{"formula": "HgCdMgS3", "sg": "Imm2, #44", "xc": "r²SCAN+rVV10", "remark": "doubtful: it includes the strain energy of another functional's geometry", "formation energy [eV per atom]": -0.90}
{"formula": "SnZnHf4O2", "sg": "P-6m2, #187", "xc": "HSE06 hybrid DFT", "remark": "doubtful: it includes the strain energy of another functional's geometry", "formation energy [eV per atom]": -1.14}
{"formula": "Ti3Pt4", "sg": "I4/mmm", "xc": "optB86b-vdW", "remark": "doubtful: it includes the strain energy of another functional's geometry", "formation energy [eV per atom]": -0.83}
{"formula": "LuSeO3F", "sg": "P2_1/m, #11", "xc": "HSE06 hybrid DFT", "formation energy [eV per atom]": -2.45}